Calculated properties

Within PET-MAD-S 1.6 (machine-learned potential), Ag<sub>2</sub>ZnIn<sub>2</sub>S<sub>5</sub> (Cm) is found to have a lowest optical phonon at the zone centre (negative if imaginary) of 25.96 cm⁻¹.
Within PBEsol, HfTaW<sub>2</sub>Ge<sub>2</sub> (P4mm) is found to have a lowest optical phonon at the zone centre (negative if imaginary) of 76.41 cm⁻¹.
Within rVV10, COTe (R3m) (uniaxial [11-20] strain of -1%) (remark: doubtful: the differences between the cells may be largely numerical noise or rounding) is found to have a lowest optical phonon at the zone centre (negative if imaginary) of 80.30 cm⁻¹.
the lithium scandium ruthenium oxide Li2ScRuO6 (Fm-3m, cubic) was studied in MACE-MPA-0 (machine-learned potential), where its lowest optical phonon at the zone centre (negative if imaginary) equals -246.2 cm⁻¹.